DFT results

compound  system  theory  remark  shift of the highest occupied level from its position in the polar Pca2_1 film, using anion alignment [eV]  anion-aligned conduction band edge, with the polar Pca21 film's conduction band edge as zero [eV]
tetragonal (P42/nmc) phase of Hf₀.₅Zr₀.₅O₂ doped with Y on 12.5% of cation sites, with 3.12% of the O sites vacant for charge compensation  clamped to the polar phase's (001) plane at +2% biaxial strain, in its own lowest orientation, one quasi-random Hf14Zr14Y4O62 cell  HSE06 on r²SCAN+rVV10 geometries  not checked against measurements; the tetragonal cell is distorted, and is tetragonal only on average  -0.01  0.25